Formula & Symmetry & Case & Method & Elastic shear modulus [GPa] & Tensile modulus [GPa] & lab value \\
\hline
Nb & - & - & DFT (r2SCAN) & 24 & 69 & shear modulus = 37.27 GPa (bcc), Young's modulus = 104.9 GPa (bcc) \\
ordered CaSn0.5Ge0.5SiO5 & P-1 & - & DFT (r2SCAN) & 69 & 177 & - \\
CsSc3Te4 & P-3m1 & - & DFT (r2SCAN) & 23 & 59 & - \\
CaMoN2 & P63/mmc & no spin & DFT (r2SCAN) & 163 & 396 & - \\
huntite-type YGa3(BO3)4 & R32 & - & DFT (r2SCAN) & 70 & 188 & - \\
kesterite Cu2CdGeSe4 & I-4 & - & DFT (r2SCAN) & 25 & 65 & - \\
LuScRu2 & Fm-3m & - & DFT (r2SCAN) & 57 & 152 & - \\
HfNb2C3 & P-3m1 & - & r²SCAN+rVV10 & 215 & 519 & - \\
BaGeS3 & P2_1/c & - & r²SCAN+rVV10 & 14 & 37 & - \\
kotulskite (PdTe) & P6_3/mmc & - & DFT-PBEsol & 24 & 67 & - \\
CaZrPt2As2 & P6_3/mmc & - & DFT (r2SCAN) & 35 & 95 & - \\
La4GeTe3 & Cmmm & - & r²SCAN+rVV10 & 32 & 81 & - \\